Within r²SCAN, orthorhombic Cu<sub>4</sub>PdO<sub>5</sub> (131) (Cccm, no. 66) is found to have a specific surface energy of 1.18 J m-2. Nb2VSe8S (P21/m) was studied in r2SCAN+D4, where its maximum atomic magnetic moment μ<sub>max</sub> equals 1.18 μB, its net magnetization equals 0.00 T, its abs(P(E<sub>F</sub>)) equals 0.00 % and its energy advantage of parallel spin alignment over the best alternative arrangement equals -14 meV per magnetic atom. Within r²SCAN, tetragonal SrGa<sub>2</sub>Sn<sub>3</sub> (P4<sub>2</sub>/mmc, no. 131) is found to have an enthalpy of formation of -0.23 eV/atom. Within r2SCAN+U+rVV10, clinopyroxene zinc metasilicate (C2/c, no. 15) (non-spin-polarized) is found to have a shear elastic modulus of 54.7 GPa and an E-modulus of 139 GPa. Within r²SCAN, hexagonal Zr<sub>3</sub>Ta<sub>3</sub>Si<sub>2</sub>B (11-20) (P-62m, no. 189) is found to have a specific surface energy of 2.43 J m-2. tetragonal V<sub>6</sub>ZnIn (001) (P4/mmm, no. 123) was studied in r²SCAN, where its specific surface energy equals 1.93 J m-2. Within r2SCAN+U, hexagonal BaFe<sub>4</sub>O<sub>7</sub> (P6<sub>3</sub>/m, no. 176) is found to have an enthalpy of formation of -1.99 eV/atom. rhombohedral InVI<sub>3</sub> (R3c, no. 161) was studied in r2SCAN+U+rVV10, where its calculated E<sub>gap</sub> equals 2.12 eV. monoclinic NiBBi (P2<sub>1</sub>/m, no. 11) was studied in r2SCAN+rVV10, where its volumetric mass density equals 9.59 g/cm^3, its energy above the convex hull of competing phases equals 79 meV per atom, its cohesion energy equals 4.68 eV/atom and its electronic DOS g(E<sub>F</sub>) equals 0.38 per eV per atom. PbY2ZrO6 (R3) was studied in r²SCAN, where its enthalpy of formation equals -3.23 eV/atom. Within r2SCAN+D4, trigonal Bi<sub>2</sub>AsSe<sub>3</sub> (P-3m1, no. 164) is found to have a magnetization M of 0.00 μ_B/atom. Within r²SCAN, the (321) surface of Fe4Co3Ni (Im-3m) is found to have a specific surface energy of 2.65 J m-2. Within r²SCAN, rhombohedral Mg<sub>2</sub>Sc<sub>3</sub>TiS<sub>8</sub> (01-12) (R-3m, no. 166) (remark: may be polar) is found to have a specific surface energy of 0.77 J m-2. Within r2SCAN+rVV10, CeScCdH7 (C2/m) is found to have a volumetric mass density of 4.42 g/cm^3, an energy above the convex hull of competing phases of 127 meV per atom, a cohesion energy of 3.01 eV/atom and an electronic DOS g(E<sub>F</sub>) of 0.21 per eV per atom. Zr12MnAu3 (Fm-3) was studied in GGA-PBEsol, where its shear elastic modulus equals 44 GPa and its E-modulus equals 118 GPa. Within GGA-PBEsol, tetragonal LaCoC (100) (P4<sub>2</sub>/mmc, no. 131) (non-spin-polarized) is found to have a specific surface energy of 1.55 J m-2.